First-principles data

Q: What does ωB97M-V/C-PCM//B3LYP-D4 give for the aqueous cleavage of the Si-C bond of SiF3-CH3 (a cluster model of a low-k organosilicate) by HF (4 further explicit waters, etchant at 1 mol/L, associative path) (remark: this method missed its lab check; the change with temperature is unreliable)?
A: The log10 of the Eyring rate per bond in s⁻¹ (80 °C, 1 mol/L of etchant) is -10.9.

Task: estimate the PBE0-D3(BJ)/SMD//B3LYP-D4 result for the aqueous cleavage of the Si-O bond of Si(OH)2-O in the ring Si(OH)2O(Si(OH)2O)2 (a cluster model of strained SiO2) by acid hydrolysis with H3O⁺ (3 further explicit waters, etchant at 1 mol/L, associative path) (remark: this method missed its lab check; the change with temperature is unreliable; probably too high, as the hydronium must stay beside the bond).
Answer: log10 of the Eyring rate per bond in s⁻¹ (80 °C, 1 mol/L of etchant) -2.4 and log10 of the Eyring rate per bond in s⁻¹ (160 °C, 1 mol/L of etchant) -1.6

Q: What does PBE0-D3(BJ)/SMD//B3LYP-D4 give for the aqueous-phase reaction of water with SiH(OSiH3)2–OSiH3 (hydrogen silsesquioxane cluster model) that breaks the Si–O bond (3 further explicit waters, in pure water, associative path) (remark: this method missed its lab check; the change with temperature is unreliable)?
A: The log10 of the Eyring rate per bond in s⁻¹ (80 °C, in pure water) is -0.6 and the log10 of the Eyring rate per bond in s⁻¹ (160 °C, in pure water) is 0.1.

Task: estimate the r²SCAN-D4/SMD//B3LYP-D4 result for the wet-etch step in which aqueous HF2⁻ breaks the Si-N bond of the SiCN cluster model Si(OH)3-N(CH3)2 (3 further explicit waters, etchant at 1 mol/L, associative path) (remark: this method missed its lab check; the change with temperature is unreliable; ωB97M-V's Si-N barriers are far below those from measured etch rates).
Answer: log10 of the Eyring rate per bond in s⁻¹ (80 °C, 1 mol/L of etchant) 8.6

Q: What does ωB97M-V/C-PCM//B3LYP-D4 give for the breaking of the germanium–germanium bond in GeH2(GeH3)-GeH3 (a molecular model of germanium) by the HF2⁻ anion with the NH4⁺ cation in water (3 further explicit waters, etchant at 1 mol/L, its parts already together, direct path with no adduct) (remark: this method missed its lab check; the change with temperature is unreliable; ωB97M-V's barriers for Ge and SiGe are far above those from measured etch rates)?
A: The log10 of the Eyring rate per bond in s⁻¹ (80 °C, 1 mol/L of preassociated etchant) is -12.9.

Task: estimate the ωB97M-V/C-PCM//B3LYP-D4 result for the aqueous cleavage of the Si-C bond of Si(OH)3-CH3 (a cluster model of a low-k organosilicate) by OH⁻ with N(CH3)4⁺ (3 further explicit waters, etchant at 1 mol/L, its parts already together, associative path) (remark: this method missed its lab check; the change with temperature is unreliable; B3LYP-D4 and ωB97M-V disagree, so the saddle may be misplaced).
Answer: log10 of the Eyring rate per bond in s⁻¹ (80 °C, 1 mol/L of preassociated etchant) -5.2

Task: estimate the r²SCAN-D4/SMD//B3LYP-D4 result for the wet-etch step in which aqueous HF2⁻ breaks the Al-O bond of the Al2O3 cluster model Al(OH)F(H2O)-OAl(OH)2(H2O) (3 further explicit waters, etchant at 1 mol/L, a path on which the metal first binds the new group) (remark: this method missed its lab check; the change with temperature is unreliable; the metal has fewer neighbors than in many solids, so may react far more easily than its film; the metal may hold too few waters; ωB97M-V's barriers on metals are below measured ones; forms with a further bridge, which can be much lower, were left out).
Answer: log10 of the Eyring rate per bond in s⁻¹ (80 °C, 1 mol/L of etchant) 7.4

Task: estimate the r²SCAN-D4/SMD//B3LYP-D4 result for Al–O bond cleavage in the aluminum silicate cluster model Al(OH)2(H2O)–OSi(OH)3 by HF with H3O⁺ in aqueous solution (3 further explicit waters, etchant at 1 mol/L, its parts already together, a path on which the metal first binds the new group) (remark: this method missed its lab check; the change with temperature is unreliable; the metal has fewer neighbors than in many solids, so may react far more easily than its film; the metal may hold too few waters; ωB97M-V's barriers on metals are below measured ones; forms with a further bridge, which can be much lower, were left out).
Answer: log10 of the Eyring rate per bond in s⁻¹ (80 °C, 1 mol/L of preassociated etchant) 2.3

Q: What does PBE0-D3(BJ)/SMD//B3LYP-D4 give for the aqueous cleavage of the Si-O bond of Si(OH)2-O in the ring Si(OH)2O(SiH2O) (a cluster model of strained SiO2) by F⁻ (3 further explicit waters, etchant at 1 mol/L, associative path) (remark: this method missed its lab check; the change with temperature is unreliable)?
A: The log10 of the Eyring rate per bond in s⁻¹ (80 °C, 1 mol/L of etchant) is 7.4.

Q: What does DLPNO-CCSD(T)/CBS//B3LYP-D4 plus ωB97M-V/SMD solvation give for the rupture of the Si–N linkage of Si(NH2)2F–NHSiH3 (a molecular model of silicon nitride) by HF and H3O⁺ acting together in water (3 further explicit waters, etchant at 1 mol/L, its parts already together, associative path) (remark: this method missed its lab check; the change with temperature is unreliable; probably overstates the barrier, as another protonated group would leave first; ωB97M-V's Si-N barriers are far below those from measured etch rates)?
A: The log10 of the Eyring rate per bond in s⁻¹ (80 °C, 1 mol/L of preassociated etchant) is 8.1.

Task: estimate the PBE0-D3(BJ)/SMD//B3LYP-D4 result for the aqueous cleavage of the Si-N bond of Si(NH2)(OH)2-NH2 (a cluster model of silicon nitride) by HF2⁻ (3 further explicit waters, etchant at 1 mol/L, associative path) (remark: this method missed its lab check; the change with temperature is unreliable; ωB97M-V's Si-N barriers are far below those from measured etch rates).
Answer: log10 of the Eyring rate per bond in s⁻¹ (80 °C, 1 mol/L of etchant) 5.3

Task: estimate the PBE0-D3(BJ)/SMD//B3LYP-D4 result for the oxidative reaction between the HO2⁻ ion and the Si–H bond of Si(GeH3)3–H (model cluster for SiGe) in aqueous medium (3 further explicit waters, etchant at 1 mol/L, multistep oxidation) (remark: this method missed its lab check; the change with temperature is unreliable).
Answer: log10 of the Eyring rate per bond in s⁻¹ (80 °C, 1 mol/L of etchant) -0.3

Q: What does r²SCAN-D4/SMD//B3LYP-D4 give for the aqueous cleavage of the Si-Cl bond of Si(OSiH3)(OH)2-Cl (a cluster model of SiO2 with leftover Cl) by acid hydrolysis with H3O⁺ (3 further explicit waters, etchant at 1 mol/L, associative path) (remark: this method missed its lab check; the change with temperature is unreliable; probably too high, as the hydronium must stay beside the bond)?
A: The log10 of the Eyring rate per bond in s⁻¹ (80 °C, 1 mol/L of etchant) is 2.2 and the log10 of the Eyring rate per bond in s⁻¹ (160 °C, 1 mol/L of etchant) is 2.3.

Q: What does LC-ωPBE-D3(BJ)/SMD//B3LYP-D4 give for acid hydrolysis of the Si–N bond in the silicon nitride cluster model Si(NH2)F2-NH2 by H3O⁺ in aqueous solution (3 further explicit waters, etchant at 1 mol/L, associative path) (remark: this method missed its lab check; the change with temperature is unreliable; another path, with a much lower barrier, may be taken instead; ωB97M-V's Si-N barriers are far below those from measured etch rates)?
A: The log10 of the Eyring rate per bond in s⁻¹ (80 °C, 1 mol/L of etchant) is 3.3 and the log10 of the Eyring rate per bond in s⁻¹ (160 °C, 1 mol/L of etchant) is 5.3.

Q: What does PBE0-D3(BJ)/SMD//B3LYP-D4 give for Si–Sn bond oxidation in Si(OH)3-SnH3 (SiGeSn model cluster) by aqueous HO2⁻ (3 further explicit waters, etchant at 1 mol/L, multistep oxidation) (remark: this method missed its lab check; the change with temperature is unreliable)?
A: The log10 of the Eyring rate per bond in s⁻¹ (80 °C, 1 mol/L of etchant) is 6.1.

Task: estimate the r²SCAN-D4/SMD//B3LYP-D4 result for the acidic hydrolysis of the SiC or SiCO cluster model Si(OH)3-CH(SiH3)2 at its Si–C bond by H3O⁺ in the aqueous phase (3 further explicit waters, etchant at 1 mol/L, dissociative path) (remark: this method missed its lab check; the change with temperature is unreliable; probably too high, as the hydronium must stay beside the bond).
Answer: log10 of the Eyring rate per bond in s⁻¹ (80 °C, 1 mol/L of etchant) -12.8 and log10 of the Eyring rate per bond in s⁻¹ (160 °C, 1 mol/L of etchant) -10.0

Q: What does DLPNO-CCSD(T)/CBS//B3LYP-D4 plus ωB97M-V/SMD solvation give for acid hydrolysis of the Si–O bond in the SiO2 cluster model Si(OH)2F-OSiH3 by aqueous H3O⁺ (2 further explicit waters, etchant at 1 mol/L, associative path) (remark: this method missed its lab check; the change with temperature is unreliable; probably too high, as the hydronium must stay beside the bond)?
A: The log10 of the Eyring rate per bond in s⁻¹ (80 °C, 1 mol/L of etchant) is -0.9 and the log10 of the Eyring rate per bond in s⁻¹ (160 °C, 1 mol/L of etchant) is 0.0.

Task: estimate the PBE0-D3(BJ)/SMD//B3LYP-D4 result for the aqueous-phase reaction of F⁻ with SiH(OH)2–OSiH3 (HSQ cluster model) that breaks the Si–O bond (3 further explicit waters, etchant at 1 mol/L, associative path) (remark: this method missed its lab check; the change with temperature is unreliable).
Answer: log10 of the Eyring rate per bond in s⁻¹ (80 °C, 1 mol/L of etchant) 3.5

Q: What does PBE0-D3(BJ)/SMD//B3LYP-D4 give for the aqueous cleavage of the Si-N bond of Si(OH)3-N(CH3)2 (a cluster model of SiCN) by water (3 further explicit waters, in pure water, associative path) (remark: this method missed its lab check; the change with temperature is unreliable; ωB97M-V's Si-N barriers are far below those from measured etch rates)?
A: The log10 of the Eyring rate per bond in s⁻¹ (80 °C, in pure water) is 4.3 and the log10 of the Eyring rate per bond in s⁻¹ (160 °C, in pure water) is 4.1.

Task: estimate the ωB97M-V/C-PCM//B3LYP-D4 result for Ge-Si bond breaking by HCl(aq) in SiGe modeled as a Ge(SiH3)(OH)2-SiH3 cluster (3 further explicit waters, etchant at 1 mol/L, its parts already together, direct path with no adduct) (remark: this method missed its lab check; the change with temperature is unreliable; ωB97M-V's barriers for Ge and SiGe are far above those from measured etch rates).
Answer: log10 of the Eyring rate per bond in s⁻¹ (80 °C, 1 mol/L of preassociated etchant) -11.6

Task: estimate the r²SCAN-D4/SMD//B3LYP-D4 result for the ring opening of SiF2O(SiH2O)2, a cluster model of strained SiO2, by OH⁻ in aqueous solution at the Si–O bond of SiF2-O (3 further explicit waters, etchant at 1 mol/L, associative path) (remark: this method missed its lab check; the change with temperature is unreliable).
Answer: log10 of the Eyring rate per bond in s⁻¹ (80 °C, 1 mol/L of etchant) 7.8

Task: estimate the ωB97M-V/C-PCM//B3LYP-D4 result for the aqueous cleavage of the Sn-O bond of Sn(CH3)(OH)2-OSn(OH)2CH3 (a cluster model of a tin-oxo resist) by OH⁻ (3 further explicit waters, etchant at 1 mol/L, hydrolysis) (remark: this method missed its lab check; the change with temperature is unreliable; rough, as its top isn't a saddle; the metal has fewer neighbors than in many solids, so may react far more easily than its film; the metal may hold too few waters; ωB97M-V's barriers on metals are below measured ones; forms with a further bridge, which can be much lower, were left out).
Answer: log10 of the Eyring rate per bond in s⁻¹ (80 °C, 1 mol/L of etchant) 7.1

Q: What does LC-ωPBE-D3(BJ)/SMD//B3LYP-D4 give for the wet-etch step in which aqueous OH⁻ breaks the Ga-P bond of the GaP cluster model Ga(OH)2(H2O)-PH2 (1 further explicit water, etchant at 1 mol/L, hydrolysis) (remark: this method missed its lab check; the change with temperature is unreliable; the metal has fewer neighbors than in many solids, so may react far more easily than its film; the metal may hold too few waters; with so few waters the separated reactants lie too high, so the etchant seems too reactive; ωB97M-V's barriers on metals are below measured ones)?
A: The log10 of the Eyring rate per bond in s⁻¹ (80 °C, 1 mol/L of etchant) is -3.1.

Q: What does ωB97M-V/C-PCM//B3LYP-D4 give for In-As bond breaking by HBr(aq) in InAs modeled as an In(OH)2(H2O)-AsH2 cluster (3 further explicit waters, etchant at 1 mol/L, its parts already together, a path on which the metal first binds the new group) (remark: this method missed its lab check; the change with temperature is unreliable; the metal has fewer neighbors than in many solids, so may react far more easily than its film; the metal may hold too few waters; ωB97M-V's barriers on metals are below measured ones)?
A: The log10 of the Eyring rate per bond in s⁻¹ (80 °C, 1 mol/L of preassociated etchant) is -4.7.

Q: What does r²SCAN-D4/SMD//B3LYP-D4 give for the aqueous cleavage of the Si-O bond of Si(CH2NH2)(OH)2-OSiH3 (a cluster model of a low-k film or a silane's monolayer) by water (3 further explicit waters, in pure water, associative path) (remark: this method missed its lab check; the change with temperature is unreliable)?
A: The log10 of the Eyring rate per bond in s⁻¹ (80 °C, in pure water) is 4.9 and the log10 of the Eyring rate per bond in s⁻¹ (160 °C, in pure water) is 6.2.

Q: What does r²SCAN-D4/SMD//B3LYP-D4 give for Si–Si bond rupture on H₂O attack in aqueous medium (silicon represented by the cluster Si(OH)3–SiH3) (1 further explicit water, in pure water, associative path) (remark: this method missed its lab check; the change with temperature is unreliable)?
A: The log10 of the Eyring rate per bond in s⁻¹ (80 °C, in pure water) is -4.1 and the log10 of the Eyring rate per bond in s⁻¹ (160 °C, in pure water) is -2.2.

Task: estimate the ωB97M-V/C-PCM//B3LYP-D4 result for Si-O bond breaking by H3PO4(aq) in SiO2 modeled as a Si(OSiH3)2(OH)-OSiH3 cluster (3 further explicit waters, etchant at 1 mol/L, associative path) (remark: this method missed its lab check; the change with temperature is unreliable).
Answer: log10 of the Eyring rate per bond in s⁻¹ (80 °C, 1 mol/L of etchant) -0.2 and log10 of the Eyring rate per bond in s⁻¹ (160 °C, 1 mol/L of etchant) 0.1

Task: estimate the r²SCAN-D4/SMD//B3LYP-D4 result for the aqueous cleavage of the Al-O bond of Al(OH)F(H2O)-OAl(OH)2(H2O) (a cluster model of Al2O3) by HF (3 further explicit waters, etchant at 1 mol/L, a path on which the metal first binds the new group) (remark: this method missed its lab check; the change with temperature is unreliable; the metal has fewer neighbors than in many solids, so may react far more easily than its film; the metal may hold too few waters; ωB97M-V's barriers on metals are below measured ones; forms with a further bridge, which can be much lower, were left out).
Answer: log10 of the Eyring rate per bond in s⁻¹ (80 °C, 1 mol/L of etchant) 4.0

Q: What does PBE0-D3(BJ)/SMD//B3LYP-D4 give for the aqueous cleavage of the Si-Si bond of Si(SiH3)(OH)2-SiH3 (a cluster model of silicon) by F⁻ with NH4⁺ (3 further explicit waters, etchant at 1 mol/L, its parts already together, associative path) (remark: this method missed its lab check; the change with temperature is unreliable)?
A: The log10 of the Eyring rate per bond in s⁻¹ (80 °C, 1 mol/L of preassociated etchant) is 4.4.

Q: What does PBE0-D3(BJ)/SMD//B3LYP-D4 give for the aqueous cleavage of the Si-O bond of Si(CH3)2(OSi(CH3)3)-OSi(CH3)3 by acid hydrolysis with H3O⁺ (3 further explicit waters, etchant at 1 mol/L, direct path with no adduct) (remark: this method missed its lab check; the change with temperature is unreliable; the vibrations don't confirm a saddle; probably too high, as the hydronium must stay beside the bond)?
A: The log10 of the Eyring rate per bond in s⁻¹ (80 °C, 1 mol/L of etchant) is -2.3 and the log10 of the Eyring rate per bond in s⁻¹ (160 °C, 1 mol/L of etchant) is -1.3.

Q: What does ωB97M-V/C-PCM//B3LYP-D4 give for Si–Si backbond cleavage by aqueous OH⁻ at Si(OH)-Si in the H-terminated Si9 dimer cluster model of Si(100) (3 further explicit waters, etchant at 1 mol/L, associative path) (remark: this method missed its lab check; the change with temperature is unreliable)?
A: The log10 of the Eyring rate per bond in s⁻¹ (80 °C, 1 mol/L of etchant) is 4.8.

Task: estimate the PBE0-D3(BJ)/SMD//B3LYP-D4 result for aqueous Al-O scission with F⁻ as the etching species (Al(OH)F(H2O)-OAl(OH)2(H2O) cluster for Al2O3) (3 further explicit waters, etchant at 1 mol/L, a path on which the metal first binds the new group) (remark: this method missed its lab check; the change with temperature is unreliable; the metal has fewer neighbors than in many solids, so may react far more easily than its film; the metal may hold too few waters; ωB97M-V's barriers on metals are below measured ones; forms with a further bridge, which can be much lower, were left out).
Answer: log10 of the Eyring rate per bond in s⁻¹ (80 °C, 1 mol/L of etchant) 8.7